Calculated properties

W2C [P-31m], (11-21) surface by DFT (r2SCAN) => electron work function 4.72 eV; vs measured: W2C (phase not stated): work function = 4.58 eV (Richardson value, A = 190 A/cm2K2, thermionic emission)